Simulation summary

| formula | symmetry | functional | distance between the nearest iron and nickel atoms [Å] | distance between the nearest iron and platinum atoms [Å] | distance between nearest iron atoms [Å] |
|---|---|---|---|---|---|
| monoclinic Fe₃Ni₂Pt₂ | No. 12 | r²SCAN | 2.53 | 2.58 | 2.59 |